Simulation summary

LaPdF6 in P-1
functional: r2SCAN meta-GGA
5d-projected electron count per La site in the occupied bands: 0.8
band center ε_5d − E<sub>VBM</sub> of occupied La states: -4.05 eV
4f-projected electron count per La site in the occupied bands: 0.2
band center ε_4f − E<sub>VBM</sub> of occupied La states: -3.21 eV
4d-projected electron count per Pd site in the occupied bands: 7.9
band center ε_4d − E<sub>VBM</sub> of occupied Pd states: -2.69 eV

RbTl2V3F12 in R-3m
functional: r2SCAN+U
magnitude of the spin contribution to the vanadium magnetic moment in the presence of SOC: 1.51 Bohr magnetons
total spin magnetic moment with spin-orbit coupling: 6.00 μB per formula unit

TaNi15Cu4 in P4/mmm
functional: r2SCAN meta-GGA
shortest Ni–Cu bond length: 2.46 Å
closest Ni–Ni contact distance: 2.46 Å
shortest Ta–Ni bond length: 2.51 Å

rhombohedral SrLa<sub>2</sub>Ru in R3m, no. 160
functional: r2SCAN meta-GGA
5d-projected electron count per La site in the occupied bands: 2.1
centroid of the occupied La 5d PDOS (E<sub>F</sub> = 0): -1.59 eV
4f-projected electron count per La site in the occupied bands: 0.2
centroid of the occupied La 4f PDOS (E<sub>F</sub> = 0): -1.57 eV
4d-projected electron count per Ru site in the occupied bands: 7.5
centroid of the occupied Ru 4d PDOS (E<sub>F</sub> = 0): -1.81 eV

orthorhombic CsCdScO<sub>3</sub> in Cmcm, no. 63
functional: r2SCAN meta-GGA
CBM effective mass: 0.48 m₀

La2Mg5Ag5 in Pmmm
functional: r2SCAN meta-GGA
g(E<sub>F</sub>): 0.64 per eV per atom

hexagonal Ti<sub>5</sub>CoSb<sub>3</sub> in P6<sub>3</sub>/mcm, no. 193
functional: r2SCAN meta-GGA
magnitude of the spin contribution to the cobalt magnetic moment in the presence of SOC: 1.45 Bohr magnetons

triclinic PtC<sub>10</sub>N<sub>2</sub>H<sub>8</sub>Cl<sub>2</sub>F<sub>2</sub> in P-1, no. 2
functional: r2SCAN+rVV10
effective electron mass at 18° to the [01−1] direction: 1.7 m₀
effective electron mass at 11° to the [111] direction: 3.9 m₀
electron effective mass at 18° from the normal to the bc plane: 7.5 m₀

monoclinic PtAg<sub>2</sub>Au<sub>6</sub> in C2/m, no. 12
functional: r2SCAN meta-GGA
computed bandgap: 0.00 eV

tetragonal ZrTaAg in P4/nmm, no. 129
functional: r2SCAN meta-GGA
bulk modulus B<sub>0</sub>: 136 GPa

monoclinic Ca<sub>2</sub>RhGa<sub>2</sub> in C2/m, no. 12
functional: r2SCAN meta-GGA
volume per atom: 22.2 Å3/atom

monoclinic Zn<sub>2</sub>WMoO<sub>6</sub> in P2<sub>1</sub>/c, no. 14
functional: r2SCAN+U
Curie temperature (Tc): 81 K
magnetic ordering temperature in the mean-field approximation: 123 K
Weiss temperature: 79 K
bandwidth of the spin-wave dispersion: 82 meV
spin stiffness D: 62 meV Å²
A<sub>ex</sub>: 0.92 pJ/m